Calculated properties

harmonic transition-state theory on r2SCAN+rVV10//rev-vdW-DF2 gives the reaction Mo(cyclo[CCHCHCHCH])* → Mo* + cyclo[CCHCHCHCH]* on Si-terminated tetragonal MoSi2(112) (remark: the same calculation in rev-vdW-DF2 missed its lab check on barriers) a log10 of the forward rate constant in s⁻¹ (200 °C) of -20.9, a log10 of the forward rate constant in s⁻¹ (300 °C) of -14.7, a log10 of the forward rate constant in s⁻¹ (400 °C) of -10.4 and a log10 of the backward rate constant in s⁻¹ (300 °C, per site at unit coverages) of 4.2. harmonic transition-state theory on rev-vdW-DF2 predicts that the CHCCCHCC* fragmentation step giving CCCHCC* + CH* on an Ru(10-11) slab (remark: this method missed its lab check on barriers; no saddle, as the path falls straight to the products) has a log10 of the forward rate constant in s⁻¹ (200 °C) of 2.6, a log10 of the forward rate constant in s⁻¹ (300 °C) of 4.4, a log10 of the forward rate constant in s⁻¹ (400 °C) of 5.7 and a log10 of the backward rate constant in s⁻¹ (300 °C, per site at unit coverages) of -0.9. harmonic transition-state theory on optB88-vdW//rev-vdW-DF2 gives the reaction Cu(hfac)2* → Cu(CF3C(O)CC(CF3)O)(hfac)* + H* on Al-terminated θ-CuAl2(001) precovered with 15.9 Al per nm² (1.83 nm² cell, hfac: hexafluoroacetylacetonate) (remark: the same calculation in rev-vdW-DF2 missed its lab check on clean surfaces' barriers; it may split as it lands; only an estimate, as no saddle converged; may be too fast, as any rise to the separated fragments isn't counted) a log10 of the forward rate constant in s⁻¹ (200 °C) of -10.9, a log10 of the forward rate constant in s⁻¹ (300 °C) of -6.7 and a log10 of the forward rate constant in s⁻¹ (400 °C) of -3.6. harmonic transition-state theory on rev-vdW-DF2 predicts that the reaction Mo(N(CH3)2)4* + O* → Mo(CH3NCH2)(N(CH3)2)3* + OH* on Mo(110) precovered with 4.6 O per nm² (1.75 nm² cell) (remark: this method missed its lab check on clean surfaces' barriers; may be too fast, as any rise to the separated fragments isn't counted) has a log10 of the forward rate constant in s⁻¹ (200 °C, per site at unit coverages) of 0.3, a log10 of the forward rate constant in s⁻¹ (300 °C, per site at unit coverages) of 2.4 and a log10 of the forward rate constant in s⁻¹ (400 °C, per site at unit coverages) of 4.0. harmonic transition-state theory on rev-vdW-DF2 gives scission of chemisorbed SiCl2N(CH3)2 into adsorbed N(CH3)2 and adsorbed SiCl2 on CsCl-type RuSi(110) with Ru/Si termination (remark: this method missed its lab check on barriers) a log10 of the forward rate constant in s⁻¹ (200 °C) of 3.8, a log10 of the forward rate constant in s⁻¹ (300 °C) of 5.6, a log10 of the forward rate constant in s⁻¹ (400 °C) of 6.8 and a log10 of the backward rate constant in s⁻¹ (300 °C, per site at unit coverages) of 10.4. harmonic transition-state theory on RPBE//rev-vdW-DF2 predicts that the reaction CHC* → C2* + H* on Si-terminated ZrSi2(021) (axes c < a < b) has a log10 of the forward rate constant in s⁻¹ (200 °C) of 0.4, a log10 of the forward rate constant in s⁻¹ (300 °C) of 2.7, a log10 of the forward rate constant in s⁻¹ (400 °C) of 4.3 and a log10 of the backward rate constant in s⁻¹ (300 °C, per site at unit coverages) of 2.2. harmonic transition-state theory on RPBE//rev-vdW-DF2 gives the surface reaction Al(C2H5)3Br(ads) + TaBr4(ads) → Al(C2H5)2Br(ads) + Ta(C2H5)Br4(ads) on Al-terminated Al3Ta(110) (remark: the barrier may be too low, as DFT didn't follow the whole path) a log10 of the forward rate constant in s⁻¹ (200 °C, per site at unit coverages) of -11.5, a log10 of the forward rate constant in s⁻¹ (300 °C, per site at unit coverages) of -7.3, a log10 of the forward rate constant in s⁻¹ (400 °C, per site at unit coverages) of -4.4 and a log10 of the backward rate constant in s⁻¹ (300 °C, per site at unit coverages) of 0.4. harmonic transition-state theory on rev-vdW-DF2 gives the decomposition of surface-bound CH2C(OH)CHCO to surface-bound CH2C(O)CHCO and hydrogen adatom on Rh(111) (remark: this method missed its lab check on barriers) a log10 of the forward rate constant in s⁻¹ (200 °C) of 8.3, a log10 of the forward rate constant in s⁻¹ (300 °C) of 9.1, a log10 of the forward rate constant in s⁻¹ (400 °C) of 9.7, a log10 of the backward rate constant in s⁻¹ (300 °C, per site at unit coverages) of 6.3 and a log10 of the reaction probability per collision from the gas (300 °C) of 0.0. harmonic transition-state theory on optB88-vdW//rev-vdW-DF2 predicts that the decomposition of surface-bound C2H5 to surface-bound CH3CH and hydrogen adatom on Ir(211) (remark: the same calculation in rev-vdW-DF2 missed its lab check on barriers) has a log10 of the forward rate constant in s⁻¹ (200 °C) of 12.4, a log10 of the forward rate constant in s⁻¹ (300 °C) of 12.5, a log10 of the forward rate constant in s⁻¹ (400 °C) of 12.6 and a log10 of the backward rate constant in s⁻¹ (300 °C, per site at unit coverages) of 7.3. harmonic transition-state theory on RPBE//rev-vdW-DF2 predicts that the surface reaction RuCl2(CO)3(ads) + AlCl2(ads) → RuCl(CO)3(ads) + AlCl3(ads) on Al-terminated RuAl(100) (remark: no saddle, as the path falls straight to the products) has a log10 of the forward rate constant in s⁻¹ (200 °C, per site at unit coverages) of 9.6, a log10 of the forward rate constant in s⁻¹ (300 °C, per site at unit coverages) of 10.1, a log10 of the forward rate constant in s⁻¹ (400 °C, per site at unit coverages) of 10.4 and a log10 of the backward rate constant in s⁻¹ (300 °C, per site at unit coverages) of 3.7. harmonic transition-state theory on r2SCAN+rVV10//rev-vdW-DF2 gives the dissociation of adsorbed MoO2(NH) into adsorbed MoO2N and H on Mo/N-terminated β-Mo2N(001) (remark: the same calculation in rev-vdW-DF2 missed its lab check on barriers) a log10 of the forward rate constant in s⁻¹ (200 °C) of 0.8, a log10 of the forward rate constant in s⁻¹ (300 °C) of 3.0, a log10 of the forward rate constant in s⁻¹ (400 °C) of 4.5 and a log10 of the backward rate constant in s⁻¹ (300 °C, per site at unit coverages) of 1.9. harmonic transition-state theory on RPBE//rev-vdW-DF2 predicts that Ta(NH)I_ad + H_ad → Ta(NH)_ad + HI_ad on TaN(10-11) (ε phase, N-terminated) (remark: only an estimate, as no saddle converged) has a log10 of the forward rate constant in s⁻¹ (200 °C, per site at unit coverages) of -16.3, a log10 of the forward rate constant in s⁻¹ (300 °C, per site at unit coverages) of -11.0 and a log10 of the forward rate constant in s⁻¹ (400 °C, per site at unit coverages) of -7.2. harmonic transition-state theory on r2SCAN+rVV10//rev-vdW-DF2 predicts that the decomposition of surface-bound SiHOH to surface-bound SiOH and hydrogen adatom on W(110) (remark: the same calculation in rev-vdW-DF2 missed its lab check on barriers) has a log10 of the forward rate constant in s⁻¹ (200 °C) of 12.9, a log10 of the forward rate constant in s⁻¹ (300 °C) of 12.9, a log10 of the forward rate constant in s⁻¹ (400 °C) of 13.0 and a log10 of the backward rate constant in s⁻¹ (300 °C, per site at unit coverages) of 8.7. harmonic transition-state theory on RPBE//rev-vdW-DF2 gives loss of one H atom from adsorbed CHC to the surface, forming C2* and H*, on Si-terminated Mo3Si(110) a log10 of the forward rate constant in s⁻¹ (200 °C) of 3.7, a log10 of the forward rate constant in s⁻¹ (300 °C) of 5.4, a log10 of the forward rate constant in s⁻¹ (400 °C) of 6.6 and a log10 of the backward rate constant in s⁻¹ (300 °C, per site at unit coverages) of 9.8. harmonic transition-state theory on rev-vdW-DF2 gives CH3CH2CH2CH* → CH3CH2CH2C* + H* on the Ni/Si-terminated NiSi(010) surface (lattice parameters b < a < c) (remark: this method missed its lab check on barriers) a log10 of the forward rate constant in s⁻¹ (200 °C) of 5.3, a log10 of the forward rate constant in s⁻¹ (300 °C) of 6.7, a log10 of the forward rate constant in s⁻¹ (400 °C) of 7.7 and a log10 of the backward rate constant in s⁻¹ (300 °C, per site at unit coverages) of 7.7. harmonic transition-state theory on rev-vdW-DF2 predicts that the reaction Ti(N(CH3)2)3(Cp)* → Ti(N(CH3)2)3* + (Cp)* on Al-terminated Al3Ti(110) (remark: this method missed its lab check on barriers; the barrier may be too low, as DFT didn't follow the whole path; DFT didn't follow the whole path) has a log10 of the forward rate constant in s⁻¹ (200 °C) of 1.8, a log10 of the forward rate constant in s⁻¹ (300 °C) of 3.8, a log10 of the forward rate constant in s⁻¹ (400 °C) of 5.3, a log10 of the backward rate constant in s⁻¹ (300 °C, per site at unit coverages) of -5.1 and a log10 of the reaction probability per collision from the gas (300 °C) of -7.5. harmonic transition-state theory on optB88-vdW//rev-vdW-DF2 predicts that the reaction CO* → C* + O* on Sc/Si-terminated ScSi(010) (axes c < a < b) (remark: the same calculation in rev-vdW-DF2 missed its lab check on barriers; the program warned about an electronic state) has a log10 of the forward rate constant in s⁻¹ (200 °C) of 7.0, a log10 of the forward rate constant in s⁻¹ (300 °C) of 7.9, a log10 of the forward rate constant in s⁻¹ (400 °C) of 8.6, a log10 of the backward rate constant in s⁻¹ (300 °C, per site at unit coverages) of 3.9 and a log10 of the reaction probability per collision from the gas (300 °C) of 0.0. harmonic transition-state theory on RPBE//rev-vdW-DF2 gives cyclo[CH(SiCl2)CHCHCHCH]* → cyclo[CH(SiCl)CHCHCHCH]* + Cl* on the Si-terminated (111) surface of NiSi2 a log10 of the forward rate constant in s⁻¹ (200 °C) of 2.5, a log10 of the forward rate constant in s⁻¹ (300 °C) of 4.3, a log10 of the forward rate constant in s⁻¹ (400 °C) of 5.6 and a log10 of the backward rate constant in s⁻¹ (300 °C, per site at unit coverages) of 4.1. harmonic transition-state theory on optB88-vdW//rev-vdW-DF2 predicts that the CNCO* fragmentation step giving CN* + CO* on an Co(0001) slab (remark: the same calculation in rev-vdW-DF2 missed its lab check on barriers) has a log10 of the forward rate constant in s⁻¹ (200 °C) of 8.6, a log10 of the forward rate constant in s⁻¹ (300 °C) of 9.2, a log10 of the forward rate constant in s⁻¹ (400 °C) of 9.7 and a log10 of the backward rate constant in s⁻¹ (300 °C, per site at unit coverages) of -0.6. harmonic transition-state theory on rev-vdW-DF2 predicts that the surface reaction CH3CH(ads) → CH3C(ads) + H(ads) on C49-TiSi2(021) with Si termination (lattice parameters a < c < b) (remark: this method missed its lab check on barriers) has a log10 of the forward rate constant in s⁻¹ (200 °C) of 7.2, a log10 of the forward rate constant in s⁻¹ (300 °C) of 8.2, a log10 of the forward rate constant in s⁻¹ (400 °C) of 8.9 and a log10 of the backward rate constant in s⁻¹ (300 °C, per site at unit coverages) of 4.4. harmonic transition-state theory on r2SCAN+rVV10//rev-vdW-DF2 predicts that the decomposition CHNH2* → CHNH* + H* over Ni-terminated δ-Ni2Si(100), indexed with b < a < c (remark: the same calculation in rev-vdW-DF2 missed its lab check on barriers) has a log10 of the forward rate constant in s⁻¹ (200 °C) of 5.5, a log10 of the forward rate constant in s⁻¹ (300 °C) of 6.9, a log10 of the forward rate constant in s⁻¹ (400 °C) of 7.9 and a log10 of the backward rate constant in s⁻¹ (300 °C, per site at unit coverages) of 4.2. harmonic transition-state theory on r2SCAN+rVV10//rev-vdW-DF2 gives the reaction Ir(CO)* → Ir* + CO* on Al/Ir-terminated IrAl(110) (remark: the same calculation in rev-vdW-DF2 missed its lab check on barriers) a log10 of the forward rate constant in s⁻¹ (200 °C) of 6.0, a log10 of the forward rate constant in s⁻¹ (300 °C) of 7.2, a log10 of the forward rate constant in s⁻¹ (400 °C) of 8.0 and a log10 of the backward rate constant in s⁻¹ (300 °C, per site at unit coverages) of 8.5. harmonic transition-state theory on rev-vdW-DF2 gives the elementary step SiN(CH3)2* → N(CH3)2* + Si* on the Si-terminated (111) surface of CoSi2 (remark: this method missed its lab check on barriers; the saddle has no imaginary mode on a rigid slab) a log10 of the forward rate constant in s⁻¹ (200 °C) of 8.1, a log10 of the forward rate constant in s⁻¹ (300 °C) of 8.9, a log10 of the forward rate constant in s⁻¹ (400 °C) of 9.4 and a log10 of the backward rate constant in s⁻¹ (300 °C, per site at unit coverages) of 10.4. harmonic transition-state theory on rev-vdW-DF2 predicts that the reaction Al(CH3CH(CH2)CH3)Br* → AlBr* + CH3CH(CH2)CH3* on Al-terminated γ-TiAl(110) (remark: this method missed its lab check on barriers) has a log10 of the forward rate constant in s⁻¹ (200 °C) of 7.9, a log10 of the forward rate constant in s⁻¹ (300 °C) of 8.6, a log10 of the forward rate constant in s⁻¹ (400 °C) of 9.2 and a log10 of the backward rate constant in s⁻¹ (300 °C, per site at unit coverages) of 11.6.